compound  case  functional  remark  harmonic vibrational frequency [1/cm]
a-SiO2 surface at a coverage of 4.1 OH/nm²  band of the umbrella of CH3 bonded to N (one mode per cell) at the reacting site after the step (O)2Hf(NEtMe)2* + H2O → (O)2Hf(NEtMe)(OH)* + HNEtMe (earlier: Hf(NEtMe)4 binds at O-H and loses NEtMe as HNEtMe, then the grafted group loses NEtMe as HNEtMe to another O-H), 1.5 nm² supercell  r2SCAN+rVV10  such values missed their lab check in r2SCAN+rVV10; one small patch, and a learned potential made the glass; the product may have lower forms  1438